Simulation summary

Formula	Symmetry	System	Functional	Result
tetragonal Rb$_{2}$CrF$_{5}$	P4/mmm	+4.5% biaxial strain in the (001) plane	HSE03	highest phonon frequency at q = 0 for the cell used in the calculation 617.3 cm-1; maximum local spin moment 2.570 μ_B; E$_{strained}$ − E$_{unstrained}$ 9.894 meV atom⁻¹; mean in-plane stress (negative in compression) 1.686 GPa
LaSnSiSb	Pmmm	-	hybrid DFT (HSE06)	highest phonon frequency at q = 0 for the cell used in the calculation 197.2 cm-1
monoclinic CaInBi$_{2}$	C2/m	-	PET-MAD-S 1.6 (machine-learned potential)	highest phonon frequency at q = 0 for the cell used in the calculation 153.4 cm-1
tetragonal Co$_{2}$CuSn	P4/mmm	-	MACE-MPA-0 (machine-learned potential)	highest phonon frequency at q = 0 for the cell used in the calculation 239.2 cm-1